We ran r²SCAN on Ti3Ta2Nb3 in Immm and found that its G is 19.4 GPa, its E is 55.4 GPa, its Poisson's ratio σ is 0.43, its calculated density is 9.14 g/cm³, its incompressibility K is 131 GPa and its universal anisotropy is 1.0.
We ran r²SCAN on Zr₄Zn₂O in C2/m, No. 12 and found that its G is 71.5 GPa, its E is 182 GPa, its Poisson's ratio σ is 0.27, its calculated density is 6.92 g/cm³, its incompressibility K is 131 GPa and its universal anisotropy is 0.28.
When ScHfNiRh in F-43m is calculated with r²SCAN, the G is 48.9 GPa, the E is 133 GPa, the Poisson's ratio σ is 0.36, the calculated density is 9.75 g/cm³, the incompressibility K is 154 GPa and the universal anisotropy is 0.09.
When ferroelectric strontium bismuth niobate is calculated with r²SCAN, the G is 54.6 GPa, the E is 131 GPa, the Poisson's ratio σ is 0.20, the calculated density is 7.13 g/cm³, the incompressibility K is 71.0 GPa and the universal anisotropy is 0.29. Experiment gives it a density of 7.293 g/cm³ (orthorhombic Aurivillius, ceramic, X-ray density, XRD Rietveld refinement).
When ErNiC₂ in Amm2, No. 38 is calculated with r²SCAN, the G is 109 GPa, the E is 271 GPa, the Poisson's ratio σ is 0.24, the calculated density is 8.86 g/cm³, the incompressibility K is 166 GPa and the universal anisotropy is 0.41.
When eta-Ti₃NiAl₂O is calculated with r²SCAN, the G is 130 GPa, the E is 310 GPa, the Poisson's ratio σ is 0.20, the calculated density is 4.99 g/cm³, the incompressibility K is 170 GPa and the universal anisotropy is 0.00.
We ran r²SCAN on ordered ZrGa₀.₇₅Al₀.₂₅ in Pmm2, No. 25 and found that its G is 73.0 GPa, its E is 182 GPa, its Poisson's ratio σ is 0.25, its calculated density is 6.42 g/cm³, its incompressibility K is 119 GPa and its universal anisotropy is 1.1.
When TlBi₂Cl₇ in P-1, No. 2 is calculated with r²SCAN+rVV10, the G is 8.7 GPa, the E is 22.8 GPa, the Poisson's ratio σ is 0.31, the calculated density is 5.07 g/cm³, the incompressibility K is 19.9 GPa and the universal anisotropy is 0.91.
We ran r²SCAN on ScCoBN in P4/nmm and found that its G is 126 GPa, its E is 318 GPa, its Poisson's ratio σ is 0.27, its calculated density is 5.39 g/cm³, its incompressibility K is 227 GPa and its universal anisotropy is 0.19.
We ran r²SCAN on YNi₂Cu₄ in I4/mmm, No. 139 and found that its G is 50.7 GPa, its E is 136 GPa, its Poisson's ratio σ is 0.34, its calculated density is 8.21 g/cm³, its incompressibility K is 143 GPa and its universal anisotropy is 0.89.
We ran r²SCAN on Nd₂PdGa₁₂ in P4/nbm, No. 125 and found that its G is 46.3 GPa, its E is 116 GPa, its Poisson's ratio σ is 0.26, its calculated density is 7.17 g/cm³, its incompressibility K is 78.8 GPa and its universal anisotropy is 0.19.
We ran r²SCAN on Mg₈Ni₂Pt in C2/m, No. 12 and found that its G is 23.8 GPa, its E is 62.3 GPa, its Poisson's ratio σ is 0.31, its calculated density is 4.32 g/cm³, its incompressibility K is 48.8 GPa and its universal anisotropy is 2.5.
We ran r²SCAN on Ba₂Au₆Ge in P-3m1, No. 164 and found that its G is 17.1 GPa, its E is 47.3 GPa, its Poisson's ratio σ is 0.39, its calculated density is 12 g/cm³, its incompressibility K is 68.1 GPa and its universal anisotropy is 0.75.
We ran r²SCAN+rVV10 on SnIrS₄ in P2/m, No. 10 and found that its G is 22.8 GPa, its E is 60.0 GPa, its Poisson's ratio σ is 0.32, its calculated density is 5.97 g/cm³, its incompressibility K is 45.8 GPa and its universal anisotropy is 7.7.
When Ta₂Fe₃Ru in P6₃/mmc, No. 194 is calculated with r²SCAN, the G is 79.5 GPa, the E is 210 GPa, the Poisson's ratio σ is 0.32, the calculated density is 12.5 g/cm³, the incompressibility K is 198 GPa and the universal anisotropy is 0.18.
We ran r²SCAN on Y₄Mg₃Ag₁₀ in Cmce, No. 64 and found that its G is 28.6 GPa, its E is 76.4 GPa, its Poisson's ratio σ is 0.34, its calculated density is 7.14 g/cm³, its incompressibility K is 77.9 GPa and its universal anisotropy is 0.21.